{"formula": "Ge3Si", "sg": "P63mc", "xc": "DFT-HSE06", "calculated E_g^dir [eV]": 0.868}